CsRbK₄Cl₆ (C2/m, No. 12) / HSE06 hybrid DFT / average Cl-site bond length (6 nearest neighbors): 3.260 Å